DFT results

| formula | space group | method | result |
|---|---|---|---|
| BiCsBr4 | #14 | r2SCAN+rVV10 | Cs 5p PDOS per atom integrated over occupied states 6.0; centroid of the occupied Cs 5p PDOS (E_VBM = 0) -6.77 eV; Bi 6s PDOS per atom integrated over occupied states 2.0; centroid of the occupied Bi 6s PDOS (E_VBM = 0) -9.58 eV; Bi 6p PDOS per atom integrated over occupied states 2.0; Br 4p PDOS per atom integrated over occupied states 5.5 |
| BiSnY2 | #63 | r2SCAN+rVV10 | Y 4d PDOS per atom integrated over occupied states 2.0; Sn 5s PDOS per atom integrated over occupied states 1.4; EF-referenced center of mass of the occupied Sn 5s partial DOS -7.55 eV; Sn 5p PDOS per atom integrated over occupied states 3.0; EF-referenced center of mass of the occupied Sn 5p partial DOS -2.36 eV; Bi 6s PDOS per atom integrated over occupied states 1.6 |
| Na3Co(AsO4)(BO3) | P21/m | r2SCAN+U | Co 3d PDOS per atom integrated over occupied states 7.2; centroid of the occupied Co 3d PDOS (E_VBM = 0) -1.65 eV; B 2p PDOS per atom integrated over occupied states 1.1; centroid of the occupied B 2p PDOS (E_VBM = 0) -3.55 eV; As 4s PDOS per atom integrated over occupied states 0.5; centroid of the occupied As 4s PDOS (E_VBM = 0) -8.81 eV |
| GaCuPtBa | #160 | r2SCAN | Ba 5p PDOS per atom integrated over occupied states 6.0; EF-referenced center of mass of the occupied Ba 5p partial DOS -14.05 eV; Pt 5d PDOS per atom integrated over occupied states 9.2; EF-referenced center of mass of the occupied Pt 5d partial DOS -3.42 eV; Cu 3d PDOS per atom integrated over occupied states 9.8; EF-referenced center of mass of the occupied Cu 3d partial DOS -3.06 eV |
| TiCr2BiO8 | #65 | r2SCAN+U | Bi 6s PDOS per atom integrated over occupied states 1.0; EF-referenced center of mass of the occupied Bi 6s partial DOS -9.94 eV; Bi 6p PDOS per atom integrated over occupied states 1.0; EF-referenced center of mass of the occupied Bi 6p partial DOS -5.33 eV; Cr 3d PDOS per atom integrated over occupied states 4.0; EF-referenced center of mass of the occupied Cr 3d partial DOS -2.80 eV |
| Cs5Ti2S6 | C2/c | r2SCAN+rVV10 | Cs 5p PDOS per atom integrated over occupied states 6.0; centroid of the occupied Cs 5p PDOS (E_VBM = 0) -9.08 eV; Ti 3d PDOS per atom integrated over occupied states 2.7; centroid of the occupied Ti 3d PDOS (E_VBM = 0) -2.68 eV; S 3p PDOS per atom integrated over occupied states 5.0; centroid of the occupied S 3p PDOS (E_VBM = 0) -2.64 eV |
| VS2 | #12 | r2SCAN+rVV10 | V 3d PDOS per atom integrated over occupied states 3.7; EF-referenced center of mass of the occupied V 3d partial DOS -2.96 eV; S 3p PDOS per atom integrated over occupied states 4.4; EF-referenced center of mass of the occupied S 3p partial DOS -3.46 eV |
| BiGaIn2 | #11 | r2SCAN+rVV10 | In 5s PDOS per atom integrated over occupied states 1.2; EF-referenced center of mass of the occupied In 5s partial DOS -4.95 eV; In 5p PDOS per atom integrated over occupied states 1.8; EF-referenced center of mass of the occupied In 5p partial DOS -3.52 eV; Ga 4s PDOS per atom integrated over occupied states 1.3; EF-referenced center of mass of the occupied Ga 4s partial DOS -5.69 eV |
| WKRb2F6 | #225 | r2SCAN+U | F 2p PDOS per atom integrated over occupied states 5.7; centroid of the occupied F 2p PDOS (E_VBM = 0) -4.97 eV |
| V2Cd2O7 | #2 | r2SCAN | Cd 4d PDOS per atom integrated over occupied states 9.9; centroid of the occupied Cd 4d PDOS (E_VBM = 0) -5.98 eV; V 3d PDOS per atom integrated over occupied states 2.9; centroid of the occupied V 3d PDOS (E_VBM = 0) -2.98 eV; O 2p PDOS per atom integrated over occupied states 4.9; centroid of the occupied O 2p PDOS (E_VBM = 0) -2.03 eV |
| Bi2Ba3O8 | #166 | r2SCAN | Ba 5p PDOS per atom integrated over occupied states 5.9; centroid of the occupied Ba 5p PDOS (E_VBM = 0) -10.25 eV; Bi 6s PDOS per atom integrated over occupied states 0.9; centroid of the occupied Bi 6s PDOS (E_VBM = 0) -7.61 eV; Bi 6p PDOS per atom integrated over occupied states 1.2; centroid of the occupied Bi 6p PDOS (E_VBM = 0) -2.81 eV |
| Ta3ZrC4 | #139 | r2SCAN | Zr 4d PDOS per atom integrated over occupied states 2.9; Ta 5d PDOS per atom integrated over occupied states 3.6; C 2p PDOS per atom integrated over occupied states 3.4; EF-referenced center of mass of the occupied C 2p partial DOS -4.54 eV |
| VBiEu2O6 | #36 | r2SCAN | Bi 6p PDOS per atom integrated over occupied states 1.4; centroid of the occupied Bi 6p PDOS (E_VBM = 0) -6.14 eV; V 3d PDOS per atom integrated over occupied states 3.0; centroid of the occupied V 3d PDOS (E_VBM = 0) -6.01 eV; O 2p PDOS per atom integrated over occupied states 4.8; centroid of the occupied O 2p PDOS (E_VBM = 0) -5.33 eV |
| B1 RbCl | - | r2SCAN+rVV10 | Rb 4p PDOS per atom integrated over occupied states 6.0; centroid of the occupied Rb 4p PDOS (E_VBM = 0) -8.14 eV; Cl 3p PDOS per atom integrated over occupied states 5.8; centroid of the occupied Cl 3p PDOS (E_VBM = 0) -0.32 eV |
| VZnNaO4 | #82 | r2SCAN | Zn 3d PDOS per atom integrated over occupied states 9.9; centroid of the occupied Zn 3d PDOS (E_VBM = 0) -3.99 eV; V 3d PDOS per atom integrated over occupied states 3.0; centroid of the occupied V 3d PDOS (E_VBM = 0) -2.89 eV; O 2p PDOS per atom integrated over occupied states 5.0; centroid of the occupied O 2p PDOS (E_VBM = 0) -1.95 eV |
| hexagonal Laves phase Ru2Gd | - | r2SCAN | Gd 5d PDOS per atom integrated over occupied states 2.1; EF-referenced center of mass of the occupied Gd 5d partial DOS -2.38 eV; Gd 4f PDOS per atom integrated over occupied states 7.1; EF-referenced center of mass of the occupied Gd 4f partial DOS -4.70 eV; Ru 4d PDOS per atom integrated over occupied states 7.2; EF-referenced center of mass of the occupied Ru 4d partial DOS -2.46 eV |
| LaRhGeO | P4/nmm | r2SCAN | Ge 4s PDOS per atom integrated over occupied states 1.5; EF-referenced center of mass of the occupied Ge 4s partial DOS -8.66 eV; Ge 4p PDOS per atom integrated over occupied states 2.7; EF-referenced center of mass of the occupied Ge 4p partial DOS -2.86 eV; O 2p PDOS per atom integrated over occupied states 4.7; EF-referenced center of mass of the occupied O 2p partial DOS -3.98 eV |
| ZrAg2I8 | #12 | r2SCAN+rVV10 | Ag 4d PDOS per atom integrated over occupied states 9.8; centroid of the occupied Ag 4d PDOS (E_VBM = 0) -3.30 eV; Zr 4d PDOS per atom integrated over occupied states 2.7; I 5p PDOS per atom integrated over occupied states 5.2; centroid of the occupied I 5p PDOS (E_VBM = 0) -1.93 eV |
| Nb3FeSe8S2 | #6 | r2SCAN+rVV10 | Fe 3d PDOS per atom integrated over occupied states 6.4; EF-referenced center of mass of the occupied Fe 3d partial DOS -3.01 eV; Nb 4d PDOS per atom integrated over occupied states 4.0; Se 4p PDOS per atom integrated over occupied states 4.2; EF-referenced center of mass of the occupied Se 4p partial DOS -3.62 eV; S 3p PDOS per atom integrated over occupied states 4.5 |
| GaInZnTe2Se2 | #1 | r2SCAN+rVV10 | Se 4p PDOS per atom integrated over occupied states 4.6; centroid of the occupied Se 4p PDOS (E_VBM = 0) -2.60 eV |
| ZnPdLa2 | #11 | r2SCAN | La 5d PDOS per atom integrated over occupied states 2.3; EF-referenced center of mass of the occupied La 5d partial DOS -1.65 eV; La 4f PDOS per atom integrated over occupied states 0.1; EF-referenced center of mass of the occupied La 4f partial DOS -1.61 eV; Pd 4d PDOS per atom integrated over occupied states 9.2; EF-referenced center of mass of the occupied Pd 4d partial DOS -3.35 eV |
| Hf4C2TeS | #187 | r2SCAN | Hf 5d PDOS per atom integrated over occupied states 3.0; EF-referenced center of mass of the occupied Hf 5d partial DOS -3.99 eV; C 2p PDOS per atom integrated over occupied states 3.4; EF-referenced center of mass of the occupied C 2p partial DOS -4.02 eV; Te 5s PDOS per atom integrated over occupied states 1.6; EF-referenced center of mass of the occupied Te 5s partial DOS -12.93 eV |
| Ca3Ce2UN6 | C2/m | r2SCAN | U 5f PDOS per atom integrated over occupied states 2.6; EF-referenced center of mass of the occupied U 5f partial DOS -1.77 eV; N 2p PDOS per atom integrated over occupied states 4.1; EF-referenced center of mass of the occupied N 2p partial DOS -2.86 eV |
| PdRuLaSi2 | #119 | r2SCAN | La 5d PDOS per atom integrated over occupied states 2.2; EF-referenced center of mass of the occupied La 5d partial DOS -2.87 eV; La 4f PDOS per atom integrated over occupied states 0.2; EF-referenced center of mass of the occupied La 4f partial DOS -2.21 eV; Ru 4d PDOS per atom integrated over occupied states 7.5; EF-referenced center of mass of the occupied Ru 4d partial DOS -2.68 eV |